At the PBEsol on r2SCAN geometries level, Ag_W in tungsten monocarbide in P-6m2 (remark: not checked against measurements) shows an Ag impurity formation energy, referenced to bulk Ag and bulk W of 5.68 eV.
At the DD-PBE0 on HSE06 geometries level, the V_As-V_Ga associate in zincblende gallium monoarsenide (charge +1, spin 1/2, about Cs symmetry, nucleus: As with 3 Ga at 2.41 to 2.44 Å, 3.63 Å from the atom with the most spin, mean of 2 alike) (remark: sensitive to the k-mesh) shows a ⁷⁵As NQCC of -49.5 MHz and a local spin population from Voronoi analysis of 0.055 electrons.
According to rev-vdW-DF2, a 6-atom W cluster adsorbed on Si(111) whose top Si atoms each carry one CH3 (lowest form found, unreacted with the surface) (remark: the same calculation in r2SCAN+rVV10 missed its lab check) has an energy per atom relative to the bulk metal of 3.63 eV and a cohesive energy per atom of the adsorbed cluster, including its bonding to the surface, vs. free atoms (positive = bound) of 5.11 eV.
According to r2SCAN ΔSCF, the F_i-O_i associate in zincblende Si0.5Ge0.5 in F-43m (an ordered alloy, charge -1, atom: Si with 1 O at 1.63 Å, 1 F at 1.78 Å and 3 Ge at 2.38 to 2.49 Å, 1.6 Å from the defect) (remark: such values missed their lab check; one k-point can split like atoms by about 0.3 eV; the frozen core may make Si's shifts 10 to 20% too large) has a Si 2p XPS chemical shift relative to the defect-free host of 0.40 eV, an initial-state contribution to the Si 2p core-level shift relative to the perfect crystal of -0.05 eV and a final-state contribution to the Si 2p core-level shift relative to the perfect crystal of 0.45 eV.
At the PBEsol + Boltzmann transport with a constant mean free path level, NiBa2Si3 in P-62m (r2SCAN structure) (remark: not checked against measurements) shows a three-axis-averaged transverse orbital Δρ/ρ(0) at Bℓ = 100 T nm (ℓ the mean free path) of 2.5 %, a three-axis-averaged transverse orbital Δρ/ρ(0) at Bℓ = 1000 T nm (ℓ the mean free path) of 83 %, a longitudinal orbital MR (three-axis average, field × mean free path = 100 T nm) of 1.1 % and a longitudinal orbital MR (three-axis average, field × mean free path = 1000 T nm) of 25 %.
According to ωB97X-D3(BJ), gaseous InHMeCl (name: chlorohydrido(methyl)indium) has a central atom–ligand distance d(In–H) of 1.703 Å, a distance between In and C of 2.124 Å, a distance between In and Cl of 2.347 Å, a C–In–Cl angle of 111 °, a C–In–H angle of 136 ° and a Cl–In–H angle of 112 °.
At the ωB97M-V//ωB97X-D3(BJ) level, the gas-phase dissociative electron attachment e⁻ + B(OiPr)2 → B(OiPr) + OiPr⁻ (remark: not checked against measurements) shows a reaction threshold energy from thermochemistry at 0 K of 1.80 eV.
According to r2SCAN-D4//PBE0-D3(BJ), the gas-phase reaction Si(nPr)(NMe2)3 → SiH(NMe2)3 + propene (remark: not checked against measurements) has a one-step activation enthalpy at 298 K of 320.1 kJ mol⁻¹.
At the harmonic transition-state theory on rev-vdW-DF2 level, the reaction Ru(acac)2(CO)* → Ru(acac)2* + CO* on Ru(10-11) (acac: acetylacetonate) (remark: this method missed its lab check on barriers; an earlier saddle may be higher; no saddle was found on the path) shows a log10 k_f(200 °C) in s⁻¹ of 11.2, a log10 k_f(300 °C) in s⁻¹ of 11.8, a log10 k_f(400 °C) in s⁻¹ of 12.2 and a log10 of the reverse rate constant in s⁻¹ at 300 °C, per site at unit coverages of 10.8.
At the B2GP-PLYP-D3(BJ)//ωB97X-D3(BJ) level, the gas-phase dissociative electron attachment e⁻ + P(OMe)2 → P(OMe)⁻ + OCH3 (remark: not checked against measurements) shows a reaction threshold energy from thermochemistry at 0 K of 2.99 eV.
At the harmonic transition-state theory on r2SCAN+rVV10//rev-vdW-DF2 level, the bond-breaking step that turns adsorbed CH3CHCHC into adsorbed CH2CHCHC plus hydrogen adatom on N/Ti-terminated TiN(100) (remark: the same calculation in rev-vdW-DF2 missed its lab check on barriers) shows a log10 k_f(200 °C) in s⁻¹ of -0.2, a log10 k_f(300 °C) in s⁻¹ of 2.0, a log10 k_f(400 °C) in s⁻¹ of 3.6 and a log10 of the reverse rate constant in s⁻¹ at 300 °C, per site at unit coverages of 6.5.
At the PBE0-D3(BJ) on r2SCAN+rVV10 geometries level, the reaction P-O + H2 → P-H + H-O of one molecule with one P-O bond in borophosphosilicate glass with three B and two P to 14 Si (modelled as Si28B6P4O75) (at one 1.57 Å bond picked as typical, with the attacked P bonded to 4 O, and the leaving O to 1 P and 1 Si at an angle of 128° to the bond) (remark: the glass is a bond-switching model) shows a calculated supercell bandgap at the Γ point prior to insertion of the molecule of 7.73 eV, a calculated band gap E_g of the simulation cell (Γ point, pre-reactive complex) of 7.77 eV and a calculated Γ-point band gap of the product supercell of 7.61 eV.
According to r2SCAN+rVV10, tetrakis(ethylmethylamido)hafnium adsorbed on a full inhibitor layer of acetic acid (bound by AcOH → C2H3O2* + ½ H2; 6.7 per nm²) on bare copper(111) (1.48 nm² cell) has a minimum molecule–inhibitor H–H distance of 2.22 Å, a height of the precursor Hf atom above the topmost heavy atom of the undisturbed layer of 4.6 Å and a Bader charge of the adsorbate of 0.01 e.
According to PBEsol on r2SCAN geometries, an extra Zn atom in organosilicate glass (SiCOH), CH2 bridge fraction 25% (charge +1, Fermi level at mid-gap, mean over cells' lowest sites) (remark: not checked against measurements; the glass is a bond-switching model) has a formation energy with μ_Zn = E(bulk Zn) of 2.89 eV and an E_sol (ref. free Zn atom) of 1.31 eV.
At the non-spin-polarized r2SCAN+rVV10//rev-vdW-DF2 in VASP level, the elementary step RhCl2* → RhCl* + Cl* on the RhAl(110) surface (remark: the same calculation in rev-vdW-DF2 missed its lab check; these minima needn't be the lowest) shows an intrinsic forward barrier from the minimum immediately before the transition state of 0.354 eV and an E_a,rev from the local minimum directly following the TS of 0.067 eV.
At the ωB97M-V//PBE0-D3(BJ) level, the gas-phase reaction BF3 + H2S → BF2(SH) + HF (remark: not checked against measurements) shows a ΔrH(298 K) of 80.4 kJ mol⁻¹, a reaction Gibbs energy, Δ_rG, at T = 298 K and p = 1 bar of 80 kJ mol⁻¹, a reaction Gibbs energy, Δ_rG, at T = 500 K and p = 1 bar of 79 kJ mol⁻¹ and a reaction Gibbs energy, Δ_rG, at T = 700 K and p = 1 bar of 78 kJ mol⁻¹.